[DFT-PBEsol] tetragonal NbP (space group #109), (110) slab, film 7.0 angstroms in thickness: mean distance to the nearest neighbour = 2.448 Å, distance between the film's outermost nuclei = 5.960 Å, shortest distance between two atoms = 2.376 Å
[DFT-PBEsol] cubic double perovskite Ba2YNbO6, (110) slab, film 11.9 angstroms in thickness: mean distance to the nearest neighbour = 2.145 Å, distance between the film's outermost nuclei = 11.25 Å, shortest distance between two atoms = 1.833 Å
[DFT-PBEsol] CsCl-type MgAu, (110) slab, film 11.5 angstroms in thickness: mean distance to the nearest neighbour = 2.794 Å, distance between the film's outermost nuclei = 9.326 Å, shortest distance between two atoms = 2.752 Å
[DFT-PBEsol] Si3C, slab cut parallel to the (11-20) plane, t ≈ 8 Å, outermost Si atoms replaced with Sn: mean distance to the nearest neighbour = 2.019 Å, height between the outermost atoms = 8.701 Å, distance from a replaced site to the nearest atom of the rest of the film = 2.655 Å
[DFT-PBE] TaWMo2 (space group Cmm2), (010) surface, 11.4 Å film: mean distance to the nearest neighbour = 2.718 Å, distance between the film's outermost nuclei = 9.215 Å, shortest distance between two atoms = 2.677 Å
[PBE+D3(BJ)] SbScSeTe2 (space group R3m), sheet, 1 layer: mean distance to the nearest neighbour = 2.883 Å, height between the outermost atoms = 6.892 Å, lattice constant a = 4.071 Å
[DFT-PBEsol] orthorhombic PdCuSn2 (space group #58), (010) slab, film 7.0 angstroms in thickness: mean distance to the nearest neighbour = 2.595 Å, distance between the film's outermost nuclei = 5.284 Å, shortest distance between two atoms = 2.584 Å
[DFT (LDA)] cubic CoFe (space group #221), (110) slab, film 3.9 angstroms in thickness: mean distance to the nearest neighbour = 2.304 Å, distance between the film's outermost nuclei = 1.968 Å, shortest distance between two atoms = 2.304 Å
[DFT-PBEsol] Na3Bi, (110) film, about 13 Å thick, with Ag for the outermost Na: mean distance to the nearest neighbour = 3.057 Å, height between the outermost atoms = 11.11 Å, distance from a replaced site to the nearest atom of the rest of the film = 2.855 Å
[DFT-r2SCAN] monoclinic TiTaGe2Si2 (space group #5), (100) slab, film 8.5 angstroms in thickness: mean distance to the nearest neighbour = 2.531 Å, distance between the film's outermost nuclei = 6.854 Å, shortest distance between two atoms = 2.381 Å
[PBE+D3(BJ)] monoclinic Ga2Te2ClI (space group #10), atomically thin sheet, N = 3 layers: mean distance to the nearest neighbour = 2.483 Å, height between the outermost atoms = 21.06 Å, mean spacing of the layers = 7.738 Å
[DFT-PBEsol] monoclinic InAl3AsBi3 (space group #8), (010) slab, film 8.9 angstroms in thickness: mean distance to the nearest neighbour = 2.630 Å, distance between the film's outermost nuclei = 7.873 Å, shortest distance between two atoms = 2.454 Å
[DFT (LDA)] cubic ordered Mg0.75Cd0.25 (space group #221), (111) slab, film 10.0 angstroms in thickness: mean distance to the nearest neighbour = 3.052 Å, distance between the film's outermost nuclei = 7.786 Å, shortest distance between two atoms = 3.049 Å
[DFT-PBEsol] tetragonal Ru2ZnSi (space group #123), (110) slab, film 4.1 angstroms in thickness: mean distance to the nearest neighbour = 2.489 Å, distance between the film's outermost nuclei = 2.217 Å, shortest distance between two atoms = 2.444 Å
[DFT-PBEsol] rhombohedral Ga4AlP4As (space group #160), (11-20) slab, film 3.9 angstroms in thickness: mean distance to the nearest neighbour = 2.300 Å, distance between the film's outermost nuclei = 2.638 Å, shortest distance between two atoms = 2.280 Å
[DFT-PBE] FeRh, slab cut parallel to the (110) plane, t ≈ 11 Å, outermost Fe atoms replaced with Zr: mean distance to the nearest neighbour = 2.599 Å, height between the outermost atoms = 9.204 Å, distance from a replaced site to the nearest atom of the rest of the film = 2.637 Å